Computed values

We ran DFT-LDA on Fe₂CoNi (space group P4/mmm) and found that its near-Fermi-level density of states (DOS, window half-width ≈ 0.2 eV) is 1.599 states/eV per atom, its average electron speed at the Fermi level is 2.110 10⁵ m/s, its spin polarisation near the Fermi level is 36.50 % and its maximum local spin moment is 1.735 μB.

When InGaSb2 (space group P3m1) is calculated with PET-MAD-S 1.6+D3(BJ) (machine-learned potential), the lowest optical phonon frequency at Γ (imaginary shown as negative) is 40.80 cm⁻¹.